DFT results

At the r2SCAN+rVV10 shifted to the HSE06 gap level, tetragonal Ag2BeSnSe4 (I-4) shows a calculated absorption threshold measured from the band-gap energy of 0.13 eV, a lowest photon energy with direct absorption coefficient α_dir ≥ 10 μm⁻¹ of 2.37 eV, an optical absorption coefficient for vertical transitions at a wavelength of 589 nm of 5.8 per μm and a maximum theoretical PV efficiency for a 0.5-micrometer-thick absorber (direct absorption only) of 29.1 %.

At the r2SCAN+U shifted to the HSE06 gap level, MnSnSbO6 (C2/c) shows a calculated absorption threshold measured from the band-gap energy of 0.25 eV, a lowest photon energy with direct absorption coefficient α_dir ≥ 10 μm⁻¹ of 2.80 eV, an optical absorption coefficient for vertical transitions at a wavelength of 589 nm of 0.00 per μm and a maximum theoretical PV efficiency for a 0.5-micrometer-thick absorber (direct absorption only) of 11.6 %.

At the r2SCAN+rVV10 shifted to the HSE06 gap level, monoclinic CsYScI6 (C2) shows a calculated absorption threshold measured from the band-gap energy of 0.35 eV, a lowest photon energy with direct absorption coefficient α_dir ≥ 10 μm⁻¹ of 1.98 eV, an optical absorption coefficient for vertical transitions at a wavelength of 589 nm of 2.5 per μm and a maximum theoretical PV efficiency for a 0.5-micrometer-thick absorber (direct absorption only) of 17.3 %.

According to r2SCAN shifted to the HSE06 gap, hexagonal HoHS (P-6m2) (remark: 4f levels left out) has a calculated absorption threshold measured from the band-gap energy of 0.63 eV, a lowest photon energy with direct absorption coefficient α_dir ≥ 10 μm⁻¹ of 4.02 eV, an optical absorption coefficient for vertical transitions at a wavelength of 589 nm of 0.00 per μm and a maximum theoretical PV efficiency for a 0.5-micrometer-thick absorber (direct absorption only) of 3.1 %.

At the r2SCAN shifted to the HSE06 gap level, orthorhombic Ca2ZnCrN4 (Pmn2_1) shows a calculated absorption threshold measured from the band-gap energy of 0.21 eV, a lowest photon energy with direct absorption coefficient α_dir ≥ 10 μm⁻¹ of 2.94 eV, an optical absorption coefficient for vertical transitions at a wavelength of 589 nm of 0.00 per μm and a maximum theoretical PV efficiency for a 0.5-micrometer-thick absorber (direct absorption only) of 16.9 %.

According to r2SCAN shifted to the HSE06 gap, monoclinic MgMnScS4 (C2/c) has a calculated absorption threshold measured from the band-gap energy of 0.09 eV, a lowest photon energy with direct absorption coefficient α_dir ≥ 10 μm⁻¹ of 1.52 eV, an optical absorption coefficient for vertical transitions at a wavelength of 589 nm of 3.5 per μm and a maximum theoretical PV efficiency for a 0.5-micrometer-thick absorber (direct absorption only) of 30.2 %.

At the r2SCAN+rVV10 shifted to the HSE06 gap level, triclinic Nb2Te9 (P-1) shows a calculated absorption threshold measured from the band-gap energy of 0.10 eV, a lowest photon energy with direct absorption coefficient α_dir ≥ 10 μm⁻¹ of 1.41 eV, an optical absorption coefficient for vertical transitions at a wavelength of 589 nm of 29 per μm and a maximum theoretical PV efficiency for a 0.5-micrometer-thick absorber (direct absorption only) of 27.6 %.

According to r2SCAN+rVV10 shifted to the HSE06 gap, monoclinic CsEuAsS3 (P2_1/c) has a calculated absorption threshold measured from the band-gap energy of 0.03 eV, a lowest photon energy with direct absorption coefficient α_dir ≥ 10 μm⁻¹ of 2.26 eV, an optical absorption coefficient for vertical transitions at a wavelength of 589 nm of 1.0 per μm and a maximum theoretical PV efficiency for a 0.5-micrometer-thick absorber (direct absorption only) of 20.2 %.

According to r2SCAN+rVV10 shifted to the HSE06 gap, monoclinic InGa2Sb3 (Cc) has a calculated absorption threshold measured from the band-gap energy of 0.09 eV, a lowest photon energy with direct absorption coefficient α_dir ≥ 10 μm⁻¹ of 1.87 eV, an optical absorption coefficient for vertical transitions at a wavelength of 589 nm of 26 per μm and a maximum theoretical PV efficiency for a 0.5-micrometer-thick absorber (direct absorption only) of 19.4 %.

At the r2SCAN+rVV10 shifted to the HSE06 gap level, KZnInP2 (C2/m) shows a calculated absorption threshold measured from the band-gap energy of 0.13 eV, a lowest photon energy with direct absorption coefficient α_dir ≥ 10 μm⁻¹ of 2.73 eV, an optical absorption coefficient for vertical transitions at a wavelength of 589 nm of 3.3 per μm and a maximum theoretical PV efficiency for a 0.5-micrometer-thick absorber (direct absorption only) of 25.8 %.

According to r2SCAN+rVV10 shifted to the HSE06 gap, trigonal KRhRuCl6 (P312) has a calculated absorption threshold measured from the band-gap energy of 0.07 eV, a lowest photon energy with direct absorption coefficient α_dir ≥ 10 μm⁻¹ of 2.11 eV, an optical absorption coefficient for vertical transitions at a wavelength of 589 nm of 7.5 per μm and a maximum theoretical PV efficiency for a 0.5-micrometer-thick absorber (direct absorption only) of 11.4 %.

According to r2SCAN shifted to the HSE06 gap, Li3YPu2S6 (C2/m) has a calculated absorption threshold measured from the band-gap energy of 0.07 eV, a lowest photon energy with direct absorption coefficient α_dir ≥ 10 μm⁻¹ of 3.18 eV, an optical absorption coefficient for vertical transitions at a wavelength of 589 nm of 0.00 per μm and a maximum theoretical PV efficiency for a 0.5-micrometer-thick absorber (direct absorption only) of 11.9 %.

According to r2SCAN shifted to the HSE06 gap, YIrO4 (P21/c) has a calculated absorption threshold measured from the band-gap energy of 0.11 eV, a lowest photon energy with direct absorption coefficient α_dir ≥ 10 μm⁻¹ of 1.47 eV, an optical absorption coefficient for vertical transitions at a wavelength of 589 nm of 52 per μm and a maximum theoretical PV efficiency for a 0.5-micrometer-thick absorber (direct absorption only) of 29.3 %.

At the r2SCAN+rVV10 shifted to the HSE06 gap level, triclinic CsRuHBr6 (P-1) shows a calculated absorption threshold measured from the band-gap energy of 0.28 eV, a lowest photon energy with direct absorption coefficient α_dir ≥ 10 μm⁻¹ of 2.03 eV, an optical absorption coefficient for vertical transitions at a wavelength of 589 nm of 30 per μm and a maximum theoretical PV efficiency for a 0.5-micrometer-thick absorber (direct absorption only) of 26.3 %.

At the r2SCAN+rVV10 shifted to the HSE06 gap level, rhombohedral MgCdTeSe (R3m) shows a calculated absorption threshold measured from the band-gap energy of 0.10 eV, a lowest photon energy with direct absorption coefficient α_dir ≥ 10 μm⁻¹ of 3.45 eV, an optical absorption coefficient for vertical transitions at a wavelength of 589 nm of 1.6 per μm and a maximum theoretical PV efficiency for a 0.5-micrometer-thick absorber (direct absorption only) of 21.5 %.

According to r2SCAN+rVV10 shifted to the HSE06 gap, triclinic Cs3PuS3 (P-1) has a calculated absorption threshold measured from the band-gap energy of 0.08 eV, a lowest photon energy with direct absorption coefficient α_dir ≥ 10 μm⁻¹ of 4.31 eV, an optical absorption coefficient for vertical transitions at a wavelength of 589 nm of 0.00 per μm and a maximum theoretical PV efficiency for a 0.5-micrometer-thick absorber (direct absorption only) of 7.7 %.